Calculations on Cs2NaLaF6 (Fm-3m, No. 225) with r2SCAN meta-GGA yield a calculated bandgap of 7.4 eV.

With HSE06 hybrid DFT, we obtain for ordered PtSSe0.5Te0.5 (P3m1, No. 156) a calculated bandgap of 0.0 eV.